Calculated properties

Task: estimate the MACE-MPA-0 (machine-learned potential) result for substitutional Sb on the S site (site 1 of 3) in β-In2S3 (1 out of 24).
Answer: substitutional energy 1.89 eV

Task: estimate the optB88-vdW result for substitutional Pd on the Pb site in rock-salt PbSe (Fm-3m, cubic) (1 out of 16) (remark: doubtful: it includes the strain energy of another functional's geometry).
Answer: substitutional energy 2.38 eV